{"compound": "amorphous Si oxynitride with 27% N", "method": "r²SCAN+rVV10", "remark": "a learned potential made the glass; this method failed its lab check; its conductivities tend to be low", "Allen-Feldman thermal conductivity at 300 K [W/(m K)]": 1.03, "thermal diffusivity at 300 K [mm²/s]": 0.569}
{"compound": "a-Si0.69Ca0.31O1.449N0.161", "method": "r²SCAN with HSE06's shift", "remark": "a learned potential made the glass", "computed Tauc gap [eV]": 5.942, "refractive index at 633 nm": 1.631}